Computed values

Crystal; Symmetry; System; Functional; Remark; Phonon-limited resistivity at 300 K [μΩ cm]
Y2GaAg; Fm-3m, no. 225; -; DFT (PBEsol); -; 64
HfTiRh6; P4/mmm; -; DFT (PBEsol); -; 14
Ti2InS; R3m; -; DFT (PBEsol); -; 33
VNi2Ga; P4/mmm; -; DFT (r2SCAN); -; 22
LuIr2; Fd-3m, no. 227; -; DFT (r2SCAN); -; 74
TaW3Si8; Pmmm, no. 47; -; DFT (PBEsol); -; 21
Nb3Ti3Ge2Si; P-62m, no. 189; -; DFT (r2SCAN); doubtful; 122
NbCd3; Pm-3m, no. 221; lattice parameters set to NbIr3 values; DFT (PBEsol); -; 5